First-principles data

## AgBS2 in P21
DFT-r2SCAN results
mean Bader basin volume V<sub>Bader</sub> of Ag: 20.6 Å^3
mean Bader basin volume V<sub>Bader</sub> of B: 4.4 Å^3
mean Bader basin volume V<sub>Bader</sub> of S: 25.8 Å^3

## SrPdPtSn<sub>2</sub> in P4/nmm, no. 129
DFT-r2SCAN results
mean Bader basin volume V<sub>Bader</sub> of Sr: 19.4 Å^3
mean Bader basin volume V<sub>Bader</sub> of Pd: 25.0 Å^3
mean Bader basin volume V<sub>Bader</sub> of Pt: 25.7 Å^3
mean Bader basin volume V<sub>Bader</sub> of Sn: 23.1 Å^3

## VCr<sub>2</sub>Mn in I4/mmm, no. 139
DFT-r2SCAN results
saturation magnetic polarisation J<sub>s</sub>: 0.029 T
degree of spin polarisation at the Fermi energy: 10 %

## Y<sub>2</sub>Ni<sub>2</sub>Au in P4/mbm, no. 127
DFT-r2SCAN results
elastic tensor component C<sub>11</sub>: 136 GPa
elastic tensor component C<sub>12</sub>: 79.2 GPa
elastic tensor component C<sub>13</sub>: 78.2 GPa
elastic tensor component C<sub>33</sub>: 139 GPa
elastic tensor component C<sub>44</sub>: 40.8 GPa
elastic tensor component C<sub>66</sub>: 36.4 GPa

## BaPu2O4 in Fd-3m
DFT-r2SCAN results
volume per atom: 19.2 Å3/atom

## Rb<sub>2</sub>NaAlH<sub>6</sub> in Fm-3m, no. 225
DFT-r2SCAN results
r2SCAN gap without SOC: 2.87 eV

## C8H32N4O16P4 in P-1
r2SCAN+rVV10 results
elastic tensor component C<sub>44</sub>: 4.4 GPa
elastic tensor component C<sub>55</sub>: 11.5 GPa
elastic tensor component C<sub>66</sub>: 6.3 GPa
elastic tensor component C<sub>14</sub>: -0.9 GPa
elastic tensor component C<sub>15</sub>: -6.9 GPa
elastic tensor component C<sub>16</sub>: 4.4 GPa

## AlSn<sub>4</sub>Sb<sub>5</sub> in R3m, no. 160, 119Sn nuclear gamma resonance (NGR) spectrum
r2SCAN+rVV10 results
average Mössbauer isomer shift (IS) referenced to CaSnO<sub>3</sub> or SnO<sub>2</sub>: 2.42 mm/s

## KNaTa2O6 in P4/mmm
DFT-HSE06 results
calculated smallest valence-to-conduction band separation at the same k-point: 3.69 eV
calculated SOC-corrected band gap: 3.53 eV
calculated direct gap E<sub>g</sub>,dir with spin-orbit coupling included: 3.56 eV

## Ba<sub>2</sub>AgTaO<sub>6</sub> in Fm-3m, no. 225
DFT-HSE06 results
largest magnitude of the magnetisation integrated over one Ag-centred atomic sphere: 0.81 μB
largest magnitude of the magnetisation integrated over one O-centred atomic sphere: 0.14 μB

## Ag2As2Se5 in C2/m
r2SCAN+rVV10 results
remark: metallic, and in good metals electrons carry most of the heat
Pugh's ductility index (B/G): 2.31
longitudinal sound velocity v<sub>L</sub>: 2.77 km s⁻¹
shear wave velocity: 1.45 km s⁻¹
Debye velocity: 1.62 km s⁻¹
Debye temp.: 164 K
glass limit of κ<sub>lat</sub>: 0.36 W m-1 K-1

## Cs<sub>4</sub>EuBr<sub>6</sub> in R-3c, no. 167
r2SCAN+rVV10 results
closest Eu–Br contact distance: 3.01 angstrom
closest Cs–Br contact distance: 3.56 angstrom